Calculations on rhombohedral Ti4Mn4Al in No. 148 (element: Al, hole: whole) with r2SCAN, with a whole hole yield a cross-section σ at the first aluminum K-edge NEXAFS peak with a full 1s hole of 0.189 Mb.